DFT results

crystal  space group  system  method  remark  result
monoclinic hafnia  -  arsenic at the oxygen position, on the O site with 3 Hf neighbours at a mean 2.08 Å, net spin 1 μB at charge 0 and 0 μB at charge -1  DFT (r2SCAN)  one charge is never the lowest (negative U); this method missed its lab check  (−1/0) CTL above the VBM 2.74 eV; (−1/0) CTL below the CBM 1.84 eV
one O atom on free-standing pristine monolayer h-BN  -  -  RPBE-D3(0) on r²SCAN+rVV10 geometries  r2SCAN+rVV10 missed the one such barrier measured; bonds of the sheet break open; the atom probably desorbs more easily than it passes; partly strain, at r2SCAN+rVV10's lattice constant  activation energy for crossing the sheet from the site where it lands 3.59 eV
cyclo[CH(SiI2)CHCHCHCH] adsorbed on Si-terminated ZrSi2(021) (axes c < a < b)  -  -  rev-vdW-DF2  some starts fell apart, so it may be short-lived  minimum adsorbate–surface I–Zr distance 3.28 Å; shortest adsorbate-surface Si-Si bond length 2.29 Å; minimum adsorbate–surface C–Si distance 1.96 Å; minimum adsorbate–surface C–Zr distance 2.64 Å; longest I-Si bond length in the adsorbate 2.55 Å; intra-adsorbate Si–C bond length 1.91 Å
initially bare GaN(10-10), after adsorbing 2.0 F per nm²  -  0.99 nm² cell  r²SCAN+rVV10  -  Bader charge state (average net charge) of newly added F attached to 1 Ga -0.74 e; d_F-Ga (avg.), added F bound to 1 Ga 1.755 Å
loss of one Br atom from adsorbed SiBr2 to the Mo(111) surface, leaving SiBr* and Br*  -  -  harmonic transition-state theory on RPBE//rev-vdW-DF2  a reactant or product has no intact minimum; further bonds break past the saddle  base-10 logarithm of the forward reaction rate constant in s⁻¹ at 200 °C 12.0; base-10 logarithm of the forward reaction rate constant in s⁻¹ at 300 °C 12.1; base-10 logarithm of the forward reaction rate constant in s⁻¹ at 400 °C 12.1; log10 of the reactive uptake coefficient per gas-surface collision at T = 300 °C 0.0
(101)-oriented α-cristobalite SiO2 with a single-silanol surface concentration of 4.9 × 10¹⁴ cm⁻²  -  surface O atom (bonded to H and Si, and to Zr of the adsorbate; 0.1 Å above the adsorbate-free surface's top heavy atom) beside the adsorbed product of the step O-H* + Zr(NEtMe)4 → O-Zr(NEtMe)3* + HNEtMe, coverage 0.61 per nm²  PBEsol ΔSCF on r²SCAN+rVV10 geometries  its lab check passed, but had no case like this; the product may have lower forms  O 1s XPS binding energy referred to the vacuum level of the surface before adsorption and calibrated to a single measured peak 538.82 eV; O 1s core-level shift with respect to the substrate line 0.87 eV
GaN (wurtzite), Mg content 16.7% and Hf content 16.7% of cation sites  -  (0001) film at -2% biaxial strain, one quasi-random Ga32Mg8Hf8N48 cell, single domain  r²SCAN+rVV10  this method missed its lab check  piezoelectric charge constant d33,f of a clamped film, perpendicular to the film plane 3.57 pm/V
ZB gallium(III) arsenide  -  erbium at the gallium position, neutral  DFT (r2SCAN)  -  distance of the erbium atom from its nominal lattice position 0.00 Å
otherwise pristine 2×1-reconstructed silicon (001) surface  -  band of the bend of GeH bonded to three Si (4 modes per cell) at the reacting site before the step H* + H* → H2(g) (at neighbouring atoms of two dimers in one row (Ge-H and Ge-H)), 2.4 nm² cell  r²SCAN+rVV10  -  intensity-weighted band centre (harmonic) 567 cm⁻¹; harmonic frequency with H replaced by D 404 cm⁻¹
amorphous InGaZnO4 of low density (4.75 g/cm³)  -  O atom (bonded to 1 In and 2 Ga at 1.84 to 2.18 Å), defect-free, quenched sample 3  r²SCAN with semicore states  such values missed their lab check; a learned potential made the glass  NQCC C_Q for ¹⁷O 5.79 MHz
Si(001)-2×1 with Cl termination  -  reaction BH3(g) + Cl* → BH2* + HCl(g) (exchange with a surface group; the two bonds swap partners) at a surface Ge atom next to Si, 2.36 nm² cell  HSE06-D3(BJ)//r²SCAN+rVV10 with a ωB97M-V cluster correction  not checked against measurements  E(pre-reaction complex) − E(surface) − E(gas-phase reactant) -0.26 eV; net energy change from isolated reactants to isolated products 0.44 eV; ΔE_rxn from separated reactants to products still adsorbed on the surface 0.05 eV; desorption energy E_des of the gaseous product 0.39 eV
the gas-phase dissociative electron attachment e⁻ + Si(SiH3)F → Si(SiH3) + F⁻  -  -  ωB97M-V//ωB97X-D3(BJ)  not checked against measurements  thermodynamic energy threshold E_thr at 0 K 2.70 eV
amorphous In-Ga-Zn oxide (In:Ga:Zn = 2:2:1)  -  In atom (bonded to 6 O at 2.11 to 2.27 Å), defect-free, quenched sample 5  LAK on r²SCAN geometries  such values missed their lab check, which had only other elements; a learned potential made the glass  ¹¹⁵In quadrupole coupling C_Q (eQV_zz/h) -129 MHz
hydroxylated rutile SnO2(110), with 4.7 terminal OH and 4.7 bridging OH per nm², after adsorbing 0.8 HCl per nm²  -  1.29 nm² cell  rev-vdW-DF2//r²SCAN+rVV10  sensitive to the slab's thickness  vacuum potential energy step change from the unmodified surface, relative to the deep-slab potential 0.03 eV
post-reaction complex of the ligand exchange MoOF4 + Al(CH3)2Cl → MoOClF3 + Al(CH3)2F in the gas phase  -  singlet  PBE0-D3(BJ)//ωB97X-D3(BJ) (ωB97X-V for some structures)  not checked against measurements  relative enthalpy at 298 K (vs. separated reactants) -106.7 kJ/mol
gas-phase dissociation CoCp → Co + Cp  -  -  B2GP-PLYP-D3(BJ)//ωB97X-D3(BJ)  not checked against measurements  bond dissociation energy (BDE) at 0 K 2.99 eV
OH-terminated amorphous Al2O3 (7.2 OH nm⁻²)  -  Mo(CO)6 adsorbed on a full inhibitor layer of butyltrihydroxysilane (bound by Si(nBu)(OH)3 + OH* → SiC4H11O3* + H2O; 3.6 per nm²), less one molecule per cell,, 1.11 nm² cell  transition-state theory on r²SCAN+rVV10  not checked against measurements; one patch of a glass that a learned potential made; the reference layer relaxed to a lower form; the slab has a lower form; with estimated vibrations  molecular desorption activation energy from the local Arrhenius slope at 250 °C 0.61 eV; lg(A/s⁻¹) for desorption of the undissociated molecule, T = 250 °C 16.4; log10[k_des,mol (s⁻¹)] at 150 °C 9.2; log10[k_des,mol (s⁻¹)] at 250 °C 10.6; log10[k_des,mol (s⁻¹)] at 350 °C 11.5
Si(OEt)4 adsorbed on bare C54-TiSi2(001)  -  coverage 0.64 per nm², intact  rev-vdW-DF2  the thin slab distorts; the surface is metastable, as it has a lower form  shortest O-Ti bond length between adsorbate and surface 2.01 Å
titanium adatom on free-standing single-layer 1T-ZrS2  -  -  rev-vdW-DF2  a further charge may be stable  favored charge state with the Fermi energy at the gap centre 1 e
Si-terminated tetragonal MoSi2(112) with adsorbed cyclo[CH(Si)CHCHCHCH]  -  -  RPBE//rev-vdW-DF2  the same calculation in rev-vdW-DF2 missed its lab check  E_f [SiH4(g)/CH4(g)/H2(g) reference] 6.45 eV
V_O defect in a stack of a-ZrO2 sandwiched between Pt(111) electrodes  -  5.9 Å from the electrode's outer plane at interface 1, in the amorphous ZrO2, at a site bonded to 3 Zr, 9.9×10¹³ per cm²  DFT (r2SCAN)  one site in one model; the defect moves or rebonds away from this site; includes another atom's leaving its site; only metastable here; includes a wider rearrangement of the stack; a lone defect's would differ; not checked against measurements  formation energy with the electron reservoir at the electrode Fermi level and O2 molecules as the atomic reservoir 2.77 eV; ΔE(O at this site → O interstitial inside the metal electrode), negative if downhill 3.67 eV; O transfer energy from this site to the nearer interface (negative = favourable) 1.25 eV
beta-Si3N4  P63/m  Ge on N's site, charge -1, on the N site with 3 Si at 1.73 to 1.74 Å  DFT (r2SCAN)  -  q_Bader(Si) for one atom 1.9 Å from the defect center 2.29 e; partial charge q from Bader analysis of one Si atom 2.0 Å away from the defect center, the lower in signed value of 2 types there 2.29 e; net Bader charge of one silicon atom located 2.0 Å from the center of the defect, for the higher-valued of 2 kinds of site there 2.43 e; q_Bader(N) averaged over 4 atoms 2.9 Å from the defect center -2.33 e; q_Bader(Si) for one atom 3.0 Å from the defect center 3.08 e; q_Bader(N) averaged over 2 atoms 3.0 Å from the defect center -2.34 e
Ga(C2H5)3 + N2H4 → Ga(NH2NH)(C2H5)2 + C2H6 TS (protolysis, gas phase)  -  singlet path  ωB97X-D3(BJ)  -  distance between the Ga and C atoms of the bond being broken 2.26 Å; MBO(Ga–C) for the breaking bond 0.51; distance between the H and N atoms of the bond being broken 1.33 Å; MBO(H–N) for the breaking bond 0.40; forming Ga–N bond length 2.01 Å; forming-bond Ga-N Mayer BO 0.66
AlHCl2* → AlCl2* + H* on the Al-terminated Al3Ti(110) surface  -  -  rev-vdW-DF2  this method missed its lab check  ETS − EIS, with the adsorbed reactant as initial state 0.40 eV; transition-state energy referenced to the vapor-phase reactant -1.55 eV
SiH4/4H-SiC(11-20) (bare)  -  coverage 0.93 per nm², reacted: split into SiH3 (on C) and H (on Si), 1 Si-H bond opened  HSE06-D3//r²SCAN+rVV10  the same calculation in r2SCAN+rVV10 missed its lab check; other products may be lower  reactive adsorption energy from the gas (negative if exothermic) -3.19 eV
aqueous-phase attack of the NH2O⁻ ion that cleaves the Si–N bond of SiF3-NHSiH3 (a cluster representing silicon nitride)  -  3 further explicit waters, etchant at 1 mol/L, associative path  B3LYP-D4/C-PCM  this method missed its lab check; ωB97M-V's Si-N barriers are far below those from measured etch rates  ΔG(lower → upper point) at T = 25 °C using the barrier-determining pair from ωB97M-V 44.6 kJ/mol
bare Ir(111)  -  intact adsorbed HfCl4, coverage 0.98 per nm²  r²SCAN on r²SCAN+rVV10 geometries  -  work function Φ of the adsorbate/substrate system 5.58 eV
L12 YPd3  Pm-3m  r2SCAN structure  r²SCAN + spin-orbit coupling + Boltzmann transport with a constant mean free path  not checked against measurements  transverse orbital magnetoresistance Δρ/ρ at Bλ = 100 T nm (averaged over three axes) 0.24 %; transverse orbital magnetoresistance Δρ/ρ at Bλ = 1000 T nm (averaged over three axes) 15 %; three-axis-averaged longitudinal orbital magnetoresistance at Bλ = 100 T·nm 0.18 %; three-axis-averaged longitudinal orbital magnetoresistance at Bλ = 1000 T·nm 10 %
a 2-atom Ru cluster on monolayer MoS2  -  lowest flat-lying form  r²SCAN+rVV10  -  r_min(Ru-Ru) within the cluster 2.74 Å; shortest interatomic distance to S in the surface 2.14 Å; cluster net charge from Bader analysis 0.62 e; ms of the cluster (Hirshfeld, net) 1.6 μB; binding energy of the cluster to the surface, relative to the free cluster in the same frozen geometry (positive if bound) 4.66 eV
on Ru(10-15), the step Ru(CH3C(CH2)C(CH2)CH2)(a) → Ru(a) + CH3C(CH2)C(CH2)CH2(a)  -  -  harmonic transition-state theory on r²SCAN+rVV10//rev-vdW-DF2  the same calculation in rev-vdW-DF2 missed its lab check on barriers; the saddle has no imaginary mode on a rigid slab; the barrier may be far too high, as the path may not begin at the reactant's lowest pose  base-10 logarithm of the forward reaction rate constant in s⁻¹ at 200 °C 5.1; base-10 logarithm of the forward reaction rate constant in s⁻¹ at 300 °C 6.6; base-10 logarithm of the forward reaction rate constant in s⁻¹ at 400 °C 7.6; log10 of the reverse rate constant in s⁻¹ at 300 °C, per site at unit coverages 7.9
a free-standing (010) film of 5 cation layers cut from non-polar orthorhombic (Pbcn) Hf0.5Zr0.5O2  -  indexed on a 4.9 × 5.7 × 5.2 Å cell, Hf and Zr in alternate planes, bare  r²SCAN+rVV10  not checked against measurements  average bond length of 2-fold coordinated O at the surface with the lower vacuum level 2.02 Å; average Bader charge of O bonded to 2 cations at the surface with the lower vacuum level -1.28 e; average bond length of 3-fold coordinated O at the surface with the lower vacuum level 2.08 Å; average Bader charge of O bonded to 3 cations at the surface with the lower vacuum level -1.32 e
zinc-blende aluminum antimonide  -  silicon at the antimony position  r²SCAN+rVV10 with HSE06 band edges + a hydrogenic model with r²SCAN's band mass  spin-orbit coupling matters here, and is left out; this method missed its lab check  (−1/0) CTL above the VBM 0.06 eV; (−1/0) CTL below the CBM 1.70 eV